YHf2Ru3 in P4/mmm
functional: r2SCAN
color coordinate L*: 75
colour parameter a*: 2
b*: 7
CIELAB chroma C*: 7

Ba5MgZn4 in P4/mmm
functional: r2SCAN
color coordinate L*: 81
colour parameter a*: -6
b*: -2
CIELAB chroma C*: 6

MgAg2Zn9 in P6/mmm
functional: r2SCAN
color coordinate L*: 91
colour parameter a*: 0.00
b*: -3
CIELAB chroma C*: 3

Sc4Rh5In in P4/mmm
functional: r2SCAN
color coordinate L*: 72
colour parameter a*: 5
b*: 14
CIELAB chroma C*: 15

Sr2IrP in P21/m
functional: r²SCAN+rVV10
color coordinate L*: 67
colour parameter a*: 5
b*: 1
CIELAB chroma C*: 5

La6Mg5Sn in Cmmm
functional: r2SCAN
color coordinate L*: 80
colour parameter a*: 1
b*: 3
CIELAB chroma C*: 4

MgZrPt in Pnma
functional: r2SCAN
color coordinate L*: 72
colour parameter a*: 2
b*: -1
CIELAB chroma C*: 3

Hf2ZrAu6 in C2/m
functional: r2SCAN
color coordinate L*: 75
colour parameter a*: 0.00
b*: 3
CIELAB chroma C*: 3

Hf2Ni12P7 in P-6
functional: r2SCAN
color coordinate L*: 73
colour parameter a*: 0.00
b*: 5
CIELAB chroma C*: 5

HfRuRhGe in I-4m2
functional: r2SCAN
color coordinate L*: 75
colour parameter a*: 0.00
b*: -3
CIELAB chroma C*: 3

Zr3Si2 in P4/mbm
functional: r2SCAN
color coordinate L*: 75
colour parameter a*: 0.00
b*: 5
CIELAB chroma C*: 5

Zr6PdSn2 in P-62m
functional: r2SCAN
color coordinate L*: 77
colour parameter a*: -1
b*: 6
CIELAB chroma C*: 6

ScCuGe2 in Cmcm
functional: r2SCAN
color coordinate L*: 82
colour parameter a*: -1
b*: 3
CIELAB chroma C*: 3

NbVMn4 in F-43m
functional: r2SCAN
color coordinate L*: 81
colour parameter a*: 0.00
b*: 0.00
CIELAB chroma C*: 0.00

PdInBi3 in C2/m
functional: r²SCAN+rVV10
color coordinate L*: 86
colour parameter a*: 0.00
b*: 1
CIELAB chroma C*: 1

CoIrGe4 in P4/mmm
functional: r2SCAN
color coordinate L*: 77
colour parameter a*: 1
b*: 2
CIELAB chroma C*: 2